rhombohedral Ca2N in No. 166, (11-20) facet, 9.0 Å thick | PET-MAD-S 1.6 (machine-learned potential) | surface energy 0.94 J/m²
orthorhombic WTa in No. 65, (010) facet, 6.9 Å thick | DFT-PBE | surface energy 2.83 J/m²
orthorhombic ZrHf4N5 in No. 71, (010) facet, 4.5 Å thick | optB88-vdW (remark: doubtful: it includes the strain energy of another functional's geometry) | surface energy 1.81 J/m²
α-NaFeO2-type HfSrN2, (11-20) facet, 8.2 Å thick | DFT (LDA) | surface energy 1.94 J/m²